Calculated properties

Calculations on CH2CCCCH2 on the Sc/Si-terminated ScSi(010) surface (c < a < b setting) with rev-vdW-DF2 yield a shortest adsorbate-to-substrate C–Sc bond distance of 2.29 Å, a shortest adsorbate-to-substrate C–Si bond distance of 1.92 Å, a longest C-H bond length in the adsorbate of 1.10 Å and a length of the longest C-C bond within the adsorbed species of 1.44 Å.